- aqueous cleavage of the In-O bond of In(OH)2(H2O)-OZn(OH)(H2O)2 (a cluster model of an oxide of In, Ga, Zn or Sn, such as IGZO or ITO) by oxalic acid, microsolvated by 3 extra waters, 1 mol/L etchant, metal binds the entering ligand first: ωB97M-V/SMD//B3LYP-D4 (remark: this method missed its lab check; includes the metal's uptake of water; the metal may hold too few waters; forms with a further bridge, which can be much lower, were left out) free energy of the pre-reaction complex with respect to the isolated reactants at 25 °C -73.7 kJ/mol, ΔG of TS1 for In-O bond formation at 25 °C with respect to the separate reactants -58.2 kJ/mol, Gibbs free energy of the first intermediate (bond intact, new non-water ligand on the metal) relative to the separated reactants at 25 °C -88.0 kJ/mol, ΔG_TS2 relative to the free reactants (In-O bond forming, T = 25 °C) -54.8 kJ/mol, second-intermediate free energy referenced to the free reactants (bond not yet broken, entering group other than water bonded to the metal, 25 °C) -101.4 kJ/mol, TS3 free energy vs. free reactants (In-O bond rupture, 25 °C) -57.8 kJ/mol
- the aqueous oxidation of the Ge-Si bond of GeH2(SiH3)-SiH3 (a cluster model of SiGe) by HO2⁻, 3 further explicit waters, etchant at 1 mol/L, multistep oxidation: PBE0-D3(BJ)/SMD//B3LYP-D4 (remark: this method missed its lab check) free energy of the pre-reaction complex with respect to the isolated reactants at 25 °C 16.5 kJ/mol, ΔG of TS1 for Si-O bond formation at 25 °C with respect to the separate reactants 36.1 kJ/mol, free energy of the intermediate before bond cleavage with respect to the isolated reactants at 25 °C 13.5 kJ/mol, Gibbs energy of the second transition state relative to the separated reactants (Ge-O forms, Ge-Si breaks and O-O breaks, 25 °C) 37.2 kJ/mol, Gibbs energy ΔG of the post-reactive complex relative to the reactants at infinite separation (25 °C) -399.8 kJ/mol
- Si-H scission by HF2⁻ (aq., Si(GeH3)3-H cluster for SiGe), associative attack at 1 molar etchant, with 3 more water molecules included explicitly: ωB97M-V/C-PCM//B3LYP-D4 (remark: this method missed its lab check) free energy of the pre-reaction complex with respect to the isolated reactants at 25 °C 42.8 kJ/mol, ΔG(separated reactants → TS1) for Si-F formation with 2 H transfers at 25 °C 74.4 kJ/mol, Gibbs free energy of the intermediate (adduct) relative to the separated reactants at 25 °C 59.3 kJ/mol, Gibbs free energy of TS2 (Si–H bond cleavage with H transfer) relative to the separated reactants at 25 °C 93.4 kJ/mol, Gibbs energy ΔG of the post-reactive complex relative to the reactants at infinite separation (25 °C) -36.8 kJ/mol
- aqueous Si(OSiH3)3-OH + HF2⁻ reaction (Si–O cleavage, SiO2 cluster model), associative attack at 1 molar etchant, with 3 more water molecules included explicitly: ωB97M-V/C-PCM//B3LYP-D4 (remark: this method missed its lab check) free energy of the pre-reaction complex with respect to the isolated reactants at 25 °C 27.2 kJ/mol, ΔG(separated reactants → TS1) for Si-F formation with 2 H transfers at 25 °C 49.4 kJ/mol, relative Gibbs energy of intermediate 1 (adduct, 25 °C, separated reactants = 0) 35.5 kJ/mol, ΔG(TS2, 2 H transfers) vs. separated reactants at 25 °C 48.7 kJ/mol, relative free energy at 25 °C of the adduct formed as the second intermediate, with the sum of the isolated reactants set to zero 34.6 kJ/mol, TS3 free energy vs. free reactants (Si-O bond rupture, 25 °C) 52.3 kJ/mol
- the aqueous oxidation of the Si-Si bond of Si(SiH3)(NH2)(OH)-SiH3 (a cluster model of silicon with nitrogen) by H2O2, 3 further explicit waters, etchant at 1 mol/L, multistep oxidation: ωB97M-V/C-PCM//B3LYP-D4 (remark: this method missed its lab check) free energy of the pre-reaction complex with respect to the isolated reactants at 25 °C 35.8 kJ/mol, ΔG(separated reactants → TS1) for Si-O formation with 4 H transfers at 25 °C 68.6 kJ/mol, Gibbs free energy of the intermediate (adduct) relative to the separated reactants at 25 °C -10.4 kJ/mol, Gibbs free energy of TS2 (Si–O formation, Si–Si and O–O cleavage, H transfer) relative to the separated reactants at 25 °C 52.1 kJ/mol, Gibbs energy ΔG of the post-reactive complex relative to the reactants at infinite separation (25 °C) -544.4 kJ/mol
- Si-O bond breaking (silylated oxide or low-k film cluster: SiF3-OSi(CH3)3, etching species: OH⁻, solvent: water), associative attack at 1 molar etchant, with 3 more water molecules included explicitly: PBE0-D3(BJ)/SMD//B3LYP-D4 (remark: this method missed its lab check) free energy of the pre-reaction complex with respect to the isolated reactants at 25 °C 35.7 kJ/mol, relative Gibbs energy of intermediate 1 (adduct, 25 °C, separated reactants = 0) -54.9 kJ/mol, ΔG_TS2 relative to the free reactants (Si-O bond forming, T = 25 °C) -13.4 kJ/mol, relative free energy at 25 °C of the adduct formed as the second intermediate, with the sum of the isolated reactants set to zero -14.8 kJ/mol, free energy of the third transition state (2 hydrogen transfers) relative to the isolated reactants at 25 °C 18.5 kJ/mol, G_rel of the 3rd intermediate (adduct, T = 25 °C, zero at isolated reactants) -2.0 kJ/mol
- the aqueous cleavage of the In-As bond of InCl2(H2O)-AsH2 (a cluster model of InAs) by water, 3 further explicit waters, in pure water, hydrolysis: PBE0-D3(BJ)/SMD//B3LYP-D4 (remark: this method missed its lab check; includes the metal's uptake of water; the metal may hold too few waters) free energy of the pre-reaction complex with respect to the isolated reactants at 25 °C 0.9 kJ/mol, free energy of TS1 (H transfer) relative to isolated reactants at 25 °C 75.3 kJ/mol, ΔG(intermediate) vs. separated reactants (bond intact, no new ligand on the metal except H2O, 25 °C) 52.2 kJ/mol, ΔG of TS2 vs. separated reactants (In–As cleavage, 25 °C) 64.7 kJ/mol, Gibbs energy ΔG of the post-reactive complex relative to the reactants at infinite separation (25 °C) 57.1 kJ/mol
- cleavage of the Si–Si bond in the Si cluster model SiH2(SiH3)-SiH3 by HF in water, 3 additional explicit water molecules, 1 M etchant, direct pathway without adduct formation: PBE0-D3(BJ)/SMD//B3LYP-D4 (remark: this method missed its lab check) free energy of the pre-reaction complex with respect to the isolated reactants at 25 °C 27.6 kJ/mol, ΔG‡ relative to separated reactants (Si-F forming, Si-Si breaking, 3 H transfers, 25 °C) 108.6 kJ/mol, Gibbs energy ΔG of the post-reactive complex relative to the reactants at infinite separation (25 °C) -22.0 kJ/mol
- aqueous Si-Sn scission with HF as the etching species (SiF3-SnH3 cluster for SiGeSn), associative attack at 1 molar etchant, with 3 more water molecules included explicitly: r2SCAN-D4/SMD//B3LYP-D4 (remark: this method missed its lab check) free energy of the pre-reaction complex with respect to the isolated reactants at 25 °C 27.7 kJ/mol, ΔG(separated reactants → TS1) for Si-F formation with 2 H transfers at 25 °C 28.3 kJ/mol, relative Gibbs energy of intermediate 1 (adduct, 25 °C, separated reactants = 0) 0.5 kJ/mol, ΔG of TS2 vs. separated reactants (Si–Sn cleavage, 25 °C) 43.5 kJ/mol, ΔG(IM2) relative to isolated reactants (bond cleaved, new group on central atom, T = 25 °C) 28.5 kJ/mol, G(Int3) − G(separated reactants) at 25 °C (Int3: bond cleaved, new group on the centre) 19.4 kJ/mol
- the aqueous cleavage of the Si-O bond of Si(OSiH3)2(OH)-OSiH3 (a cluster model of SiO2) by HCl, 3 further explicit waters, etchant at 1 mol/L, its parts already together, direct path with no adduct: r2SCAN-D4/SMD//B3LYP-D4 (remark: this method missed its lab check) free energy of the pre-reaction complex with respect to the isolated reactants at 25 °C 19.8 kJ/mol, transition-state free energy at 25 °C for silicon–chlorine bond formation, silicon–oxygen bond cleavage and 2 hydrogen transfers, referenced to infinitely separated reactants 96.5 kJ/mol, Gibbs energy ΔG of the post-reactive complex relative to the reactants at infinite separation (25 °C) 65.9 kJ/mol
- aqueous Si(OH)3-OSiH3 + HF2⁻ reaction (Si–O cleavage, SiO2 cluster model), no further explicit waters, etchant at 1 mol/L, associative path: LC-ωPBE-D3(BJ)/SMD//B3LYP-D4 (remark: this method missed its lab check; with so few waters the separated reactants lie too high, so the etchant seems too reactive) free energy of the pre-reaction complex with respect to the isolated reactants at 25 °C -2.1 kJ/mol, ΔG of TS1 for Si-F bond formation at 25 °C with respect to the separate reactants 33.8 kJ/mol, Gibbs free energy of the intermediate (adduct) relative to the separated reactants at 25 °C 19.9 kJ/mol, ΔG‡ of the second TS (Si–O scission with H transfer, 25 °C) measured from the separated reactants 37.2 kJ/mol, Gibbs energy ΔG of the post-reactive complex relative to the reactants at infinite separation (25 °C) -3.0 kJ/mol
- the aqueous cleavage of the Si-N bond of Si(NHSiH3)(OSiH3)(OH)-NHSiH3 (a cluster model of silicon oxynitride) by H3PO4, 3 further explicit waters, etchant at 1 mol/L, associative path: ωB97M-V/C-PCM//B3LYP-D4 (remark: this method missed its lab check) free energy of the pre-reaction complex with respect to the isolated reactants at 25 °C 33.3 kJ/mol, ΔG of TS1 for Si-O bond formation at 25 °C with respect to the separate reactants 43.0 kJ/mol, Gibbs free energy of the intermediate (adduct) relative to the separated reactants at 25 °C 9.7 kJ/mol, ΔG of TS2 vs. separated reactants (Si–N cleavage, 25 °C) 17.8 kJ/mol, Gibbs energy ΔG of the post-reactive complex relative to the reactants at infinite separation (25 °C) -21.2 kJ/mol
- aqueous Ge-Si scission with HF as the etching species (Ge(SiH3)2(OH)-SiH3 cluster for SiGe), 3 additional explicit water molecules, 1 M etchant, direct pathway without adduct formation: ωB97M-V/C-PCM//B3LYP-D4 (remark: this method missed its lab check) free energy of the pre-reaction complex with respect to the isolated reactants at 25 °C 18.3 kJ/mol, transition-state free energy at 25 °C for germanium–fluorine bond formation, germanium–silicon bond cleavage and 2 hydrogen transfers, referenced to infinitely separated reactants 166.7 kJ/mol, Gibbs energy ΔG of the post-reactive complex relative to the reactants at infinite separation (25 °C) -1.9 kJ/mol
- the aqueous cleavage of the B-N bond of B(OH)2-NHBH2 (a cluster model of boron nitride) by OH⁻, 3 further explicit waters, etchant at 1 mol/L, associative path: PBE0-D3(BJ)/SMD//B3LYP-D4 (remark: this method missed its lab check) free energy of the pre-reaction complex with respect to the isolated reactants at 25 °C 4.5 kJ/mol, Gibbs free energy difference ΔG at 25 °C of transition state 1 (B-O formation accompanied by H transfer) with respect to the sum of the isolated reactants 46.9 kJ/mol, Gibbs free energy of the intermediate (adduct) relative to the separated reactants at 25 °C -2.3 kJ/mol, ΔG‡ of the second TS (B–N scission with H transfer, 25 °C) measured from the separated reactants 73.7 kJ/mol, Gibbs energy ΔG of the post-reactive complex relative to the reactants at infinite separation (25 °C) -33.3 kJ/mol
- aqueous-phase Si–N bond rupture by HF at a corner Si(OH)-NH linkage (silicon nitride modelled as a Si4(NH)6 cage with H on its other corners), associative attack at 1 molar etchant, with 3 more water molecules included explicitly: r2SCAN-D4/SMD//B3LYP-D4 (remark: this method missed its lab check) free energy of the pre-reaction complex with respect to the isolated reactants at 25 °C -12.8 kJ/mol, ΔG of TS1 for Si-F bond formation at 25 °C with respect to the separate reactants 7.0 kJ/mol, Gibbs free energy of the intermediate (adduct) relative to the separated reactants at 25 °C -47.4 kJ/mol, ΔG of TS2 vs. separated reactants (Si–N cleavage, 25 °C) -44.8 kJ/mol, Gibbs energy ΔG of the post-reactive complex relative to the reactants at infinite separation (25 °C) -119.2 kJ/mol
- aqueous cleavage of the Si-O bond of Si(OH)2-O in the ring Si(OH)2O(Si(OH)2O) (a cluster model of strained SiO2) by water, associative reaction in pure water with 3 more waters included explicitly: r2SCAN-D4/SMD//B3LYP-D4 (remark: this method missed its lab check) free energy of the pre-reaction complex with respect to the isolated reactants at 25 °C -11.0 kJ/mol, ΔG of TS1 for Si-O bond formation at 25 °C with respect to the separate reactants 7.3 kJ/mol, relative Gibbs energy of intermediate 1 (adduct, 25 °C, separated reactants = 0) -0.7 kJ/mol, relative free energy at 25 °C of the adduct formed as the second intermediate, with the sum of the isolated reactants set to zero 1.1 kJ/mol, Gibbs energy ΔG of the post-reactive complex relative to the reactants at infinite separation (25 °C) -89.2 kJ/mol